DFT results

Bi2SbGaTe6 [Cm]
functional: DFT (LDA)
remark: doubtful: it includes the strain energy of another functional's geometry
formation energy: -0.16 eV/atom

GaAl2PAs2 [P3m1], -1.5% uniaxial deformation along [0001]
functional: PBEsol+D3
hole mass (harmonic mean over directions): 0.204 m_e
energy relative to the unstrained cell: 2.096 meV/atom
uniaxial stress, positive in tension: -2.023 GPa